ωB97M-V//ωB97X-D3(BJ) run on gaseous OsBr, name: osmium monobromide finished: electronic energy of the sextet relative to the quartet = 0.26 eV
B2GP-PLYP-D3(BJ)//ωB97X-D3(BJ) run on gaseous OsI3, name: osmium triiodide finished: electronic energy of the sextet relative to the quartet = 0.44 eV, electronic energy of the doublet relative to the quartet = 0.49 eV
ωB97M-V//ωB97X-D3(BJ) run on gaseous RuCl2⁺, quartet, cation of: ruthenium dichloride finished: electronic energy of the sextet relative to the quartet = 0.20 eV
PBE0-D3(BJ)//ωB97X-D3(BJ) run on gaseous FeI2(CO)2⁺, quartet, rearranged, cation of: dicarbonyldiiodoiron finished: electronic energy of the sextet relative to the quartet = 0.16 eV
B2GP-PLYP-D3(BJ)//ωB97X-D3(BJ) run on gaseous RuCl2Br, name: bromodichlororuthenium finished: electronic energy of the sextet relative to the quartet = 0.39 eV, electronic energy of the doublet relative to the quartet = 0.49 eV
PBE0-D3(BJ)//ωB97X-D3(BJ) run on gaseous WCp, name: (cyclopentadienyl)tungsten (remark: a ground state's spin is unsure; a structure keeps a stray imaginary mode) finished: electronic energy of the sextet relative to the quartet = 0.11 eV
PBE0-D3(BJ)//ωB97X-D3(BJ) run on gaseous ReH3⁻, quartet, anion of: rhenium trihydride (remark: the ion may have a lower form) finished: electronic energy of the sextet relative to the quartet = 0.08 eV
PBE0-D3(BJ)//ωB97X-D3(BJ) run on gaseous OsS⁻, quartet, anion of: osmium monosulfide finished: electronic energy of the sextet relative to the quartet = 0.39 eV
ωB97M-V//ωB97X-D3(BJ) run on gaseous VBr⁻, quartet, anion of: vanadium monobromide (remark: a ground state's spin is unsure) finished: electronic energy of the sextet relative to the quartet = 0.30 eV
B2GP-PLYP-D3(BJ)//ωB97X-D3(BJ) run on gaseous VI⁻, quartet, anion of: vanadium monoiodide (remark: a ground state's spin is unsure) finished: electronic energy of the sextet relative to the quartet = 0.14 eV
r2SCAN-D4//ωB97X-D3(BJ) run on gaseous CrBr2⁺, quartet, cation of: chromium dibromide finished: electronic energy of the sextet relative to the quartet = 0.70 eV
B2GP-PLYP-D3(BJ)//ωB97X-D3(BJ) run on gaseous Fe(PF3)⁻, quartet, anion of: (trifluorophosphine)iron (remark: spin-contaminated) finished: electronic energy of the sextet relative to the quartet = 0.40 eV
B2GP-PLYP-D3(BJ)//ωB97X-D3(BJ) run on gaseous RuBr2⁺, quartet, cation of: ruthenium dibromide (remark: a ground state's spin is unsure) finished: electronic energy of the sextet relative to the quartet = 0.02 eV
r2SCAN-D4//ωB97X-D3(BJ) run on gaseous WHF⁻, quartet, anion of: fluorohydridotungsten (remark: a ground state's spin is unsure) finished: electronic energy of the sextet relative to the quartet = -0.13 eV
B2GP-PLYP-D3(BJ)//ωB97X-D3(BJ) run on gaseous Mo(CO)(NH3)⁻, quartet, anion of: ammine(carbonyl)molybdenum finished: electronic energy of the sextet relative to the quartet = 0.29 eV
r2SCAN-D4//ωB97X-D3(BJ) run on gaseous W(CO)2⁺, quartet, cation of: dicarbonyltungsten (remark: a ground state's spin is unsure) finished: electronic energy of the sextet relative to the quartet = 0.32 eV